{"compound": "zirconium titanium cobalt silicide (ZrTiCoSi₂)", "space_group": "#119", "system": "(100) slab, 5.6 Å thick film", "method": "revPBE", "remark": "doubtful: it includes the strain energy of another functional's geometry", "E_surf [J m⁻²]": 1.78}